## orthorhombic disilicon dinitride oxide (No. 36), B_Si–V_N, charge state 0, C1 symmetry
r2SCAN results
B–O bond length at the defect: 1.382 angstrom
total spin magnetic moment: 0 μB

## 4H-silicon carbide, B_C–Oᵢ, 4H polytype, charge state +1, point group Cs
PBEsol at r2SCAN's lattice results
B–O bond length at the defect: 1.386 angstrom

## alpha-beryllium oxide, B_Be–V_Be, charge state +1, C1 symmetry
HSE06 at r2SCAN's lattice results
defect bond length d_B-O (shortest): 1.428 angstrom